clean Si(001)-(2×1) apart from the reaction site, reaction Ga(CH3)2* → GaCH3* + CH3* (decomposition of an adsorbed fragment; the group's CH3 moves to a surface Si atom that is three or more bonds from its site, and its Ga atom bonds to a surface Si atom that is two bonds from its site) at the two atoms of one dimer (Si-Ga(CH3)2 and Si-CH3), 2.36 nm² surface cell
functional: transition-state theory on RPBE//r2SCAN+rVV10
remark: r2SCAN+rVV10 missed its lab check on barriers; a state with two lone dangling bonds may have a lower, spin-polarized form
log10 of the rate constant in s⁻¹ at 400 °C: 8.4
log10 of the rate constant in s⁻¹ at 600 °C: 9.2
log10 of the rate constant in s⁻¹ at 800 °C: 9.7
log10 of the rate constant in s⁻¹ at 1000 °C: 10.0